First-principles data

HSE gives rhombohedral CuGaSi2O6 (R3, #146) (5 GPa) a computed energy gap of 2.64 eV. LAK predicts that monoclinic CrRuFe2P4 (Pm, #6) has a magnetic moment of 0.29 μB per atom. PET-MAD-S 1.6+D3(BJ) (machine-learned potential) predicts that trigonal Ga7AlTe2Se6 (P3m1, #156) (-2% [1-100] uniaxial strain) has a mean atomic volume of 25.5 Å³ per atom. GGA-PBEsol gives monoclinic Ag8Sn3 (C2/m, #12) a computed energy gap of 0.00 eV. r²SCAN gives tetragonal Mn4Ni5 (I4/mmm, #139) (remark: not the ground state) a formation enthalpy of -0.15 eV atom⁻¹. HSE06+D3(BJ) predicts that rhombohedral sodium hexachloropalladate(IV) (Na2PdCl6) (R-3, #148) has a me* of 1.42 mₑ. HSE gives monoclinic Pb6Se5 (C2/m, #12) a computed energy gap of 0.00 eV. GGA-PBEsol predicts that rutile iridium oxide has a mean density of states in a window of roughly ±0.2 eV centred on EF of 0.468 states/eV per atom, a G_Hill of 104.8 GPa, an isotropic Young's modulus in the Voigt–Reuss–Hill (VRH) scheme of 281.5 GPa, an elastic stiffness coefficient c11 of 334.4 GPa, an elastic stiffness coefficient c12 of 280.6 GPa and an elastic stiffness coefficient c13 of 217.2 GPa. SCAN predicts that trigonal Hf2W7 (P-3m1, #164) (remark: doubtful: it includes the strain energy of another functional's geometry) has a formation enthalpy of 0.03 eV atom⁻¹. SevenNet-0 (machine-learned potential) predicts that rhombohedral CdHg3S3Se (R3m, #160) has a mean atomic volume of 22.3 Å³ per atom. SevenNet-l3i5 (machine-learned potential) predicts that NbCu (P4/nmm) (remark: doubtful: the cell is unstable against strain in DFT) has an elastic stiffness coefficient c44 of 59.15 GPa and a Poisson's ratio (Voigt–Reuss–Hill average) of 0.383. r²SCAN gives K2CAs2 (C2/m) (remark: doubtful) a me* of 1.19 mₑ. GGA-PBEsol predicts that GaAl3P4 (Pmm2) (-1.5% biaxial strain in the (100) plane) has a lowest optical phonon frequency at Γ (imaginary shown as negative) of 99.68 cm⁻¹. r²SCAN gives trigonal InGeP (P3m1, #156) a threshold energy for strong absorption (10 per micrometer) of 1.908 eV, a R(589 nm) of 41.34 %, a refractive index at a wavelength of 589 nm of 4.328, an Im(ñ) at 589 nm of 1.061, a refractive index at a wavelength of 193 nm of 1.225 and an Im(ñ) at 193 nm of 2.582. GGA-PBEsol predicts that orthorhombic CrTiF5 (Immm, #71) has a formation enthalpy of -2.76 eV atom⁻¹. BEEF-vdW gives rhombohedral CoPtAl2 (R3, #146) (remark: doubtful: it includes the strain energy of another functional's geometry) a formation enthalpy of -0.69 eV atom⁻¹.